{"formula": "initially clean, unterminated 4H-SiC(11-20) after adsorbing 14.9 nm⁻² of S", "case": "reaction S(g) → S(surface), 1.07 nm^2 surface supercell", "xc": "rev-vdW-DF2//r²SCAN+rVV10", "remark": "r2SCAN+rVV10 missed its lab check on metals; a rebuilt layer, which a real surface needn't reach", "integral reaction energy at this coverage, averaged from zero coverage [eV]": -3.85}